First-principles data

[DFT (PBEsol)] polar Pca2₁ ZrO₂ containing Bi on 6.25% of cation sites together with compensating O-site vacancies on 1.56% of O sites, fully relaxed, one Zr₃₀Bi₂O₆₃ special quasirandom structure (SQS), single-domain, x_1 along the long axis and x_3 along P, with P referenced to fluorite (remark: not checked against measurements): piezoelectric stress constant e33 = -1.44 C m⁻², piezoelectric stress constant e31 = -1.66 C m⁻², piezoelectric stress constant e32 = -1.80 C m⁻², piezoelectric stress constant e15 = -0.30 C m⁻², piezoelectric stress constant e24 = 0.73 C m⁻²
[DFT (PBEsol)] wurtzite Al0.67Sc0.33N with Zn on 4.17% of the cation sites and Ti on 4.17% of the cation sites, stress-free, one quasi-random Al28Sc16Ti2Zn2N48 cell, single domain (remark: not checked against measurements): piezoelectric stress constant e33 = 2.92 C m⁻², piezoelectric stress constant e31 = -0.74 C m⁻², piezoelectric stress constant e15 = -0.23 C m⁻², e31,f piezoelectric coefficient of a substrate-clamped film = -3.07 C m⁻²
[DFT-LDA] polar Pca2₁ HfO₂ containing Sr on 6.25% of cation sites together with compensating O-site vacancies on 3.12% of O sites, coherently strained (111) film, -2% biaxial, disorder represented by one Hf₃₀Sr₂O₆₂ quasirandom cell, single ferroelectric domain, 1-axis long, 3-axis parallel to the fluorite-referenced polarization (remark: not checked against measurements): piezoelectric stress constant e33 = -1.88 C m⁻², piezoelectric stress constant e31 = -0.46 C m⁻², piezoelectric stress constant e32 = -1.73 C m⁻², piezoelectric stress constant e15 = 0.02 C m⁻², piezoelectric stress constant e24 = 0.63 C m⁻²
[HSE06 hybrid DFT] polar Pca2₁ Hf₀.₂₅Zr₀.₇₅O₂ containing Y on 12.5% of cation sites together with compensating O-site vacancies on 3.12% of O sites, fully relaxed, one Zr₂₁Hf₇Y₄O₆₂ special quasirandom structure (SQS), single-domain, x_1 along the long axis and x_3 along P, with P referenced to fluorite (remark: not checked against measurements; a more distorted form of the stress-free polar phase is lower): piezoelectric stress constant e33 = -0.69 C m⁻², piezoelectric stress constant e31 = -0.41 C m⁻², piezoelectric stress constant e32 = -0.92 C m⁻², piezoelectric stress constant e15 = 0.09 C m⁻², piezoelectric stress constant e24 = 0.67 C m⁻²
[DFT (PBEsol)] polar Pca2₁ HfO₂ containing Sc on 6.25% of cation sites together with compensating O-site vacancies on 1.56% of O sites, coherently strained (001) film, +2% biaxial, disorder represented by one Hf₃₀Sc₂O₆₃ quasirandom cell, single ferroelectric domain, 1-axis long, 3-axis parallel to the fluorite-referenced polarization (remark: not checked against measurements): piezoelectric stress constant e33 = -1.84 C m⁻², piezoelectric stress constant e31 = -2.62 C m⁻², piezoelectric stress constant e32 = -1.64 C m⁻², piezoelectric stress constant e15 = -0.52 C m⁻², piezoelectric stress constant e24 = 0.46 C m⁻²
[DFT-LDA] wurtzite-structure AlN containing 16.7 at.% calcium and 16.7 at.% silicon relative to total cations, (0001) film, +1% epitaxial strain, one Al₃₂Ca₈Si₈N₄₈ SQS supercell, single-domain state (remark: not checked against measurements): piezoelectric stress constant e33 = 1.52 C m⁻², piezoelectric stress constant e31 = -0.55 C m⁻², piezoelectric stress constant e15 = -0.33 C m⁻², e31,f piezoelectric coefficient of a substrate-clamped film = -1.14 C m⁻²
[DFT (PBEsol)] polar Pca2₁ HfO₂ containing Gd on 6.25% of cation sites together with compensating O-site vacancies on 1.56% of O sites, coherently strained (111) film, +2% biaxial, disorder represented by one Hf₃₀Gd₂O₆₃ quasirandom cell, single ferroelectric domain, 1-axis long, 3-axis parallel to the fluorite-referenced polarization (remark: not checked against measurements): piezoelectric stress constant e33 = -1.43 C m⁻², piezoelectric stress constant e31 = -2.44 C m⁻², piezoelectric stress constant e32 = -1.76 C m⁻², piezoelectric stress constant e15 = -0.41 C m⁻², piezoelectric stress constant e24 = 0.66 C m⁻²
[DFT (PBEsol)] polar orthorhombic (Pca21) ZrO2 with Ti on 6.25% of the cation sites, (001) film at -1% biaxial strain, one quasi-random Zr30Ti2O64 cell, single domain, axis 1 the long one and 3 along the polarization as counted from fluorite (remark: not checked against measurements): piezoelectric stress constant e33 = -1.38 C m⁻², piezoelectric stress constant e31 = -1.65 C m⁻², piezoelectric stress constant e32 = -2.08 C m⁻², piezoelectric stress constant e15 = -0.27 C m⁻², piezoelectric stress constant e24 = 0.88 C m⁻²
[HSE06 hybrid DFT] polar orthorhombic (space group No. 29) Hf₀.₅Zr₀.₅O₂ co-substituted with Y (3.12% of cation sites) and Ga (3.12% of cation sites) plus compensating O-site vacancies (1.56% of O sites), fully relaxed, one Hf₁₅Zr₁₅YGaO₆₃ special quasirandom structure (SQS), single-domain, x_1 along the long axis and x_3 along P, with P referenced to fluorite (remark: not checked against measurements): piezoelectric stress constant e33 = -1.10 C m⁻², piezoelectric stress constant e31 = -1.67 C m⁻², piezoelectric stress constant e32 = -1.38 C m⁻², piezoelectric stress constant e15 = -0.24 C m⁻², piezoelectric stress constant e24 = 0.62 C m⁻²
[r2SCAN+rVV10] wurtzite AlN with Mg on 16.7% of the cation sites and Ta on 8.33% of the cation sites, (0001) film at -2% biaxial strain, one quasi-random Al36Mg8Ta4N48 cell, single domain (remark: not checked against measurements): piezoelectric stress constant e33 = 1.35 C m⁻², piezoelectric stress constant e31 = -0.67 C m⁻², piezoelectric stress constant e15 = -0.42 C m⁻², e31,f piezoelectric coefficient of a substrate-clamped film = -1.13 C m⁻²
[r2SCAN meta-GGA] polar orthorhombic (Pca21) HfO2 with La on 6.25% of the cation sites and compensating vacancies on 1.56% of the O sites, (111) film at -2% biaxial strain, one quasi-random Hf30La2O63 cell, single domain, axis 1 the long one and 3 along the polarization as counted from fluorite (remark: not checked against measurements): piezoelectric stress constant e33 = -1.40 C m⁻², piezoelectric stress constant e31 = -1.41 C m⁻², piezoelectric stress constant e32 = -1.55 C m⁻², piezoelectric stress constant e15 = -0.23 C m⁻², piezoelectric stress constant e24 = 0.62 C m⁻²
[DFT-LDA] polar Pca2₁ Hf₀.₅Zr₀.₅O₂ containing Y on 6.25% of cation sites together with compensating O-site vacancies on 1.56% of O sites, coherently strained (001) film, -2% biaxial, disorder represented by one Hf₁₅Zr₁₅Y₂O₆₃ quasirandom cell, single ferroelectric domain, 1-axis long, 3-axis parallel to the fluorite-referenced polarization (remark: not checked against measurements): piezoelectric stress constant e33 = -1.05 C m⁻², piezoelectric stress constant e31 = -0.28 C m⁻², piezoelectric stress constant e32 = -1.65 C m⁻², piezoelectric stress constant e15 = 0.08 C m⁻², piezoelectric stress constant e24 = 0.87 C m⁻²
[DFT (PBEsol)] wurtzite-structure Al₀.₇₅Sc₀.₂₅N containing 2.08 at.% calcium and 2.08 at.% hafnium relative to total cations, cell and ions relaxed to zero stress, one Al₃₄Sc₁₂HfCaN₄₈ SQS cell, single ferroelectric domain (remark: not checked against measurements): piezoelectric stress constant e33 = 2.36 C m⁻², piezoelectric stress constant e31 = -0.72 C m⁻², piezoelectric stress constant e15 = -0.30 C m⁻², e31,f piezoelectric coefficient of a substrate-clamped film = -2.11 C m⁻²
[r2SCAN+rVV10] ZnO (wurtzite), Mg content 66.7% of cation sites, (0001) film, 0% epitaxial strain, one Mg₃₂Zn₁₆O₄₈ SQS supercell, single-domain state (remark: not checked against measurements): piezoelectric stress constant e33 = 1.66 C m⁻², piezoelectric stress constant e31 = -0.68 C m⁻², piezoelectric stress constant e15 = -0.44 C m⁻², e31,f piezoelectric coefficient of a substrate-clamped film = -1.73 C m⁻²
[HSE06 hybrid DFT] wurtzite-structure GaN containing 25 at.% zinc and 8.33 at.% molybdenum relative to total cations, cell and ions relaxed to zero stress, one Ga₃₂Zn₁₂Mo₄N₄₈ SQS cell, single ferroelectric domain (remark: not checked against measurements): piezoelectric stress constant e33 = 0.62 C m⁻², piezoelectric stress constant e31 = -0.22 C m⁻², piezoelectric stress constant e15 = -0.17 C m⁻², e31,f piezoelectric coefficient of a substrate-clamped film = -0.40 C m⁻²
[r2SCAN+rVV10] polar Pca2₁ Hf₀.₅Zr₀.₅O₂ containing Gd on 6.25% of cation sites together with compensating O-site vacancies on 1.56% of O sites, coherently strained (111) film, +3% biaxial, disorder represented by one Hf₁₅Zr₁₅Gd₂O₆₃ quasirandom cell, single ferroelectric domain, 1-axis long, 3-axis parallel to the fluorite-referenced polarization (remark: not checked against measurements): piezoelectric stress constant e33 = -2.12 C m⁻², piezoelectric stress constant e31 = -3.57 C m⁻², piezoelectric stress constant e32 = -2.85 C m⁻², piezoelectric stress constant e15 = -0.48 C m⁻², piezoelectric stress constant e24 = 0.73 C m⁻²